Crystal; Case; Method; Remark; Binding energy (positive if bound) relative to interstitial H 5.5 Å into the amorphous La2O3 (Fermi level at the CBM of amorphous La2O3) [eV]
V_O–H complex near the a-La2O3/a-SiO2 interface; 6.1 Å into the amorphous La2O3 from interface 1; HSE06; "one site in one model; includes a wider rearrangement of the stack; not checked against measurements"; -1.93